Task: estimate the GGA-PBE result for GaIn2As2Sb (space group Imm2) (+1.5% isotropic strain within the (001) plane).
Answer: calculated band gap 0.0 eV

Q: What does GGA-PBEsol give for Cd2OS (space group P3m1) (+2.4% biaxial strain in the (0001) plane)?
A: The strain perpendicular to the (0001) plane is -2.498 %.

Task: estimate the GW (G₀W₀@LDA) result for GeSiO4 (space group Cmmm) (+1% uniaxial strain along [010]).
Answer: calculated direct band gap 5.370 eV

Q: What does PET-MAD-S 1.6 (machine-learned potential) give for NiAs-type SnAu (-1% [11-20] uniaxial strain)?
A: The frequency of the lowest Γ-point optical mode (negative values denote imaginary frequencies) is 46.08 1/cm.